{"formula": "[Ca(C2O4)(H2O)6] in water", "case": "dodecahedral, singlet, ligand bound by 2 carboxyl O; ligand, in any protonation state: oxalate", "xc": "ωB97M-V/SMD//B3LYP-D4 with no outer waters", "Ca charge in Knizia's intrinsic atomic orbital scheme [e]": 1.74, "intrinsic atomic orbital charge on the oxalate ligand [e]": -1.90, "⟨q_IAO⟩ of the H₂O ligands [e]": 0.03, "IAO partial charge of the most positively charged hydrogen atom [e]": 0.424}
{"formula": "[Ca(H3SiO4)(H2O)6]⁺ in aqueous solution", "case": "pentagonal bipyramidal, singlet, ligand bound by 1 O, protonated at O ×3; ligand, in any protonation state: silicate", "xc": "ωB97M-V/SMD//B3LYP-D4 with no outer waters", "Ca charge in Knizia's intrinsic atomic orbital scheme [e]": 1.77, "sum of IAO partial charges over the atoms of the H3SiO4 ligand [e]": -0.78, "⟨q_IAO⟩ of the H₂O ligands [e]": 0.00, "IAO partial charge of the most positively charged hydrogen atom [e]": 0.430}